First-principles data

At the r²SCAN+SOC level, the point defect V_{Zr}× (site 1 of 3) in Zr8CO3 (C2/m, No. 12) (cell size N_atoms = 36) shows a density of states within about 0.4 eV of the Fermi level of 0.587 states/eV per atom.

According to r²SCAN+rVV10+SOC, the point defect Sn_{In} in In3Te4 (P-43m, No. 215) (substitution level 1/12) has a density of states within about 0.4 eV of the Fermi level of 0.396 states/eV per atom.

According to HSE06 hybrid DFT, the point defect Vac_{W}× (site 1 of 3) in W3VCN3 (P3m1, No. 156) (cell size N_atoms = 32) has a density of states within about 0.4 eV of the Fermi level of 0.275 states/eV per atom.

According to HSE06 hybrid DFT, the point defect Si_{Fe} in L12 PtFe3 (Pm-3m, No. 221) (substitution level 1/24) (remark: doubtful: the cell isn't fully relaxed) has a density of states within about 0.4 eV of the Fermi level of 0.387 states/eV per atom, a spin polarisation near the Fermi level of -44.73 %, a net spin moment of the cell of 74.28 μB and a largest spin moment on one atom of 3.418 μB.

According to HSE06 hybrid DFT, the point defect In_{Sn} (next to 6 Se) in Pt3Sn2S3Se7 (P3m1, No. 156) (substitution level 1/6) has a density of states within about 0.4 eV of the Fermi level of 0.136 states/eV per atom.

According to HSE06 hybrid DFT, a neutral P vacancy (5-fold site) in Ca2Pt2Pd2P3 (I-4m2) (36-atom cell) has a density of states within about 0.4 eV of the Fermi level of 0.314 states/eV per atom.

At the DFT (PBEsol) level, the point defect Ir_{As} in Cu3AsS4 (P-43m, No. 215) (substitution level 1/4) shows a density of states within about 0.4 eV of the Fermi level of 0.392 states/eV per atom.

According to DFT (PBEsol), the point defect P_{Se} in Y2TeSe (P63/mmc, No. 194) (substitution level 1/8) has a density of states within about 0.4 eV of the Fermi level of 0.328 states/eV per atom.

According to HSE06 hybrid DFT, the point defect Hf_{i}× in Bi2Hf4AsP (P-3m1, No. 164) (cell size N_atoms = 32) has a density of states within about 0.4 eV of the Fermi level of 0.287 states/eV per atom.

At the HSE06 hybrid DFT level, NbCrCN (P4/mmm, No. 123) shows a density of states within about 0.4 eV of the Fermi level of 0.279 states/eV per atom and a largest spin moment on one atom of 2.720 μB.

At the DFT-LDA level, L12 Co3Ta (Pm-3m, No. 221) shows a density of states within about 0.4 eV of the Fermi level of 1.137 states/eV per atom.

According to mBEEF, PtRh2Mg (P4/mmm, No. 123) has a density of states within about 0.4 eV of the Fermi level of 0.737 states/eV per atom.

At the DFT (PBEsol) level, the point defect Ru_{Fe} in Ir3FeLa2P4 (P-4m2, No. 115) (substitution level 1/4) shows a density of states within about 0.4 eV of the Fermi level of 0.503 states/eV per atom.

At the HSE06 hybrid DFT level, the point defect Ag_{Rh} (site 2 of 2) in Rh6HfSb (P4/mmm, No. 123) (substitution level 1/24) shows a density of states within about 0.4 eV of the Fermi level of 0.471 states/eV per atom.

At the DFT (PBEsol) level, CuZr4C2N (R-3m, No. 166) shows a density of states within about 0.4 eV of the Fermi level of 0.507 states/eV per atom.

According to BEEF-vdW, the point defect Si_{C} (next to 3 Nb and 3 V) in VNb4TaC3 (P3m1, No. 156) (substitution level 1/12) has a density of states within about 0.4 eV of the Fermi level of 0.559 states/eV per atom.

According to SCAN+rVV10, the point defect V_{Hf}× (9-fold site) in MoTaHf2Si2 (Pmn21, No. 31) (cell size N_atoms = 24) has a density of states within about 0.4 eV of the Fermi level of 0.455 states/eV per atom.

At the DFT (PBEsol) level, the point defect Re_{V} in A15 PdV3 (substitution level 1/24) shows a density of states within about 0.4 eV of the Fermi level of 1.309 states/eV per atom.

According to HSE06 hybrid DFT, a neutral Te-on-Y antisite in YTe2 (P4/nmm) (24-atom cell) (remark: doubtful: the cell's symmetry or starting geometry may have kept it from a lower structure) has a density of states within about 0.4 eV of the Fermi level of 0.288 states/eV per atom.

At the DFT (PBEsol) level, a neutral Ga vacancy in rock-salt GaP (Fm-3m) (32-atom cell) shows a density of states within about 0.4 eV of the Fermi level of 0.458 states/eV per atom.

At the BEEF-vdW level, a neutral C vacancy (9-fold site) in ZrCoC (P-62m) (27-atom cell) shows a density of states within about 0.4 eV of the Fermi level of 0.530 states/eV per atom, a spin polarisation near the Fermi level of 4.48 %, a net spin moment of the cell of 5.089 μB and a largest spin moment on one atom of 0.941 μB.

According to r²SCAN+SOC, Cd substituting for Al in Nb2AlC MAX phase (P63/mmc) (1 in 8) has a density of states within about 0.4 eV of the Fermi level of 0.364 states/eV per atom.

At the DFT (PBEsol) level, a neutral Hf vacancy (14-fold site) in Hf3ZrMn2 (P4/mmm) (24-atom cell) shows a density of states within about 0.4 eV of the Fermi level of 1.323 states/eV per atom, a spin polarisation near the Fermi level of -33.19 %, a net spin moment of the cell of 7.436 μB and a largest spin moment on one atom of 1.081 μB.

At the DFT (PBEsol) level, the point defect V_{Ta}× (17-fold site) in Ta3GeN (Cmcm, No. 63) (cell size N_atoms = 30) shows a density of states within about 0.4 eV of the Fermi level of 0.472 states/eV per atom.

According to HSE06 hybrid DFT, P substituting for C (site 5 of 6) in Ta3MoSi2C6 (P3m1) (1 in 24) has a density of states within about 0.4 eV of the Fermi level of 0.310 states/eV per atom.

At the r2SCAN meta-GGA level, MnCoFe2Pt4Pd2Ni2 (Pm) shows a density of states within about 0.4 eV of the Fermi level of 0.711 states/eV per atom, a spin polarisation near the Fermi level of -48.07 % and a largest spin moment on one atom of 3.880 μB.

At the N12 level, CuAu6V (Pmmm, No. 47) shows a density of states within about 0.4 eV of the Fermi level of 0.724 states/eV per atom and a largest spin moment on one atom of 2.343 μB.

According to mBEEF, the point defect Zn_{Al} (site 2 of 5) in Al5In3N6P2 (P3m1, No. 156) (substitution level 1/15) has a density of states within about 0.4 eV of the Fermi level of 0.067 states/eV per atom.

At the BEEF-vdW level, the point defect Pd_{Pt}× in PdPtRuTa (Pmmm, No. 47) (cell size N_atoms = 32) shows a density of states within about 0.4 eV of the Fermi level of 0.607 states/eV per atom.

According to DFT (PBEsol), the point defect Fe_{Pd}× in Ni4PdCo2Fe (P-4m2, No. 115) (cell size N_atoms = 32) has a density of states within about 0.4 eV of the Fermi level of 1.122 states/eV per atom, a spin polarisation near the Fermi level of -58.70 %, a net spin moment of the cell of 37.79 μB and a largest spin moment on one atom of 2.731 μB.

At the WC level, the point defect Ca_{Sc} (site 1 of 2) in Sc3YSb4 (Cmmm, No. 65) (substitution level 1/12) shows a density of states within about 0.4 eV of the Fermi level of 0.212 states/eV per atom.

At the HSE12 level, Mo substituting for V (site 1 of 3) in V5Al (C2/m) (1 in 20) shows a density of states within about 0.4 eV of the Fermi level of 0.522 states/eV per atom.